| Crystal | Symmetry | Method | Result |
|---|---|---|---|
| F6 Ra1 Sn1(01-12) surface | R-3 | r2SCAN | γ_surf 0.43 J/m² |
| Co3Se4 | C2/m | r2SCAN+rVV10 | largest atom-resolved magnetic moment 2.04 μ_B; μ_0M_s 0.00 T; abs((N_↑ − N_↓)/(N_↑ + N_↓)) at E_F 0.00 %; energy by which FM order is favored over the best competing order -63 meV per magnetic atom |
| Ru2 Sc1 Ti1(001) surface | P4/mmm | PBEsol | γ_surf 2.60 J/m² |
| Be4 Hf1 Zr1 | P6/mmm | PBEsol | theoretical density 6.47 g/cc; energy relative to the most stable decomposition products 33 meV atom⁻¹; D(E_F) 0.51 per eV per atom |
| H1 La2 O2 P1 | Imm2 | r2SCAN+D4 | volume 17.4 Å3/atom |
| Dy1 F4 Na1 | P1 | r2SCAN | E_form -4.05 eV/atom |
| Ge4O3F9 | R3 | r2SCAN+rVV10 | theoretical density 4.30 g/cc; energy relative to the most stable decomposition products 153 meV atom⁻¹; cohesive energy (E_coh) 4.26 eV/atom; D(E_F) 0.02 per eV per atom |
| Cl1 Cs4 I1 | R-3m | vdW-DF3-opt2 | calculated band gap 0.00 eV |